Calculated properties

compound  system  functional  remark  result
clean, 2×1-reconstructed (001) face of silicon  band of the Ge-H stretch of GeH3 bonded to Si (the higher in wavenumber of 2 such; one mode per cell) at the reacting site after the step GeH4(g) → GeH3* + H* (at the two atoms of one dimer (bare Si and bare Sn)), 2.4 nm² surface cell  r²SCAN+rVV10  the product may have lower forms  avg. bond length (stretching bonds) 1.529 Å; bond-projected interatomic force constant in Cartesian coordinates 15.7 eV/Å²
β-phase Si3N4 (0001) surface with areal densities of 6.0 NH2/nm² and 6.0 NH/nm²  band of the antisymmetric N-H stretch of weakly hydrogen-bonded NH2 bonded to Hf and Si (one mode per cell) at the reacting site before the step N-Hf(NH2)(NMe2)2* + NH3 → N-Hf(NH2)2(NMe2)* + HNMe2 (earlier: Hf(NMe2)4 binds at N-H and loses NMe2 as HNMe2, then NH3 replaces the grafted group's NMe2 with NH2, releasing HNMe2), 1.5 nm² surface cell  r²SCAN+rVV10  -  avg. bond length (stretching bonds) 1.016 Å; bond-projected interatomic force constant in Cartesian coordinates 40.3 eV/Å²; d_HB(H···N) 2.59 Å
a-SiO2 (4.1 OH/nm²)  band of the Si-O stretch of O bonded to Hf and Si (mixed with the bend of OH bonded to Si; motion of the slab's own bonds; the lower in wavenumber of 2 such; 2 modes per cell) at the reacting site after the step O-H* + O-Hf(NEtMe)3* → (O)2Hf(NEtMe)2* + HNEtMe (earlier: Hf(NEtMe)4 binds at O-H and loses NEtMe as HNEtMe), 1.5 nm² surface cell  r²SCAN+rVV10  one small patch, and a learned potential made the glass; the product may have lower forms  avg. bond length (stretching bonds) 1.610 Å; bond-projected interatomic force constant in Cartesian coordinates 26.3 eV/Å²; contribution of the assigned motion to the band 37 %
Ru(0001), with a quarter layer of O in hcp hollows (2×2)  band of the C-C stretch of CH bonded to two C and Pt (mixed with the bend of CH bonded to two C and Pt; antisymmetric deformation of CH3 bonded to Pt; the highest in wavenumber of 4 such; one mode per cell) at the reacting site after the step Pt(MeCp)Me3 → C9H15Pt* + H* (Pt(MeCp)Me3 dissociates at a C-H bond of the ring's methyl), 1.0 nm² cell  r²SCAN+rVV10  the product may have lower forms  avg. bond length (stretching bonds) 1.408 Å; bond-projected interatomic force constant in Cartesian coordinates 30.8 eV/Å²; contribution of the assigned motion to the band 41 %
hydroxylated α-Al2O3(0001), with 15.3 bridging OH per nm²  band of the Ru-C stretch of C bonded to O and Ru (one mode per cell) at the reacting site after the step Ru(dmbd)(CO)3 → Ru(dmbd)(CO)2* + CO (dmbd = 2,3-dimethylbutadiene), 1.4 nm² cell  PBEsol  the product may have lower forms  avg. bond length (stretching bonds) 1.871 Å
amorphous InGaZnO4 with 6.9 OH per nm²  band of the antisymmetric W-F stretch of F bonded to W (mixed with the Ga-O stretch of OH bonded to Ga and In; 2 modes per cell) at the reacting site after the step O-H* + O-WF5* → (O)2WF4* + HF (earlier: WF6 binds at O-H and loses F as HF), 1.2 nm² cell  PBEsol  one small patch, and a learned potential made the glass; the product may have lower forms  avg. bond length (stretching bonds) 1.924 Å
hydroxylated (-111) surface of monoclinic HfO2 with 2.3 terminal OH/nm² and 2.3 bridging OH/nm²  band of the antisymmetric C-F stretch of CF bonded to C and two F (the lower in wavenumber of 2 such; one mode per cell) at the reacting site after the step OH* + CF3COOH → O2CCF3* + H2O, 1.3 nm² surface cell  PBEsol  the product may have lower forms  avg. bond length (stretching bonds) 1.352 Å
pristine Mo(110) slab  band of the C-H stretch of CH bonded to two C and two Mo (the higher in wavenumber of 2 such; one mode per cell) at the reacting site after the step aniline → NHPh* + H* (aniline dissociates at a bond to H), 1.1 nm² surface cell  rev-vdW-DF2  the product may have lower forms  avg. bond length (stretching bonds) 1.096 Å